DFT results

1. orthorhombic GaAl4P3As2 (#44), +1% biaxial strain parallel to (001): PBE0@PBE calculated band-gap energy 2.74 eV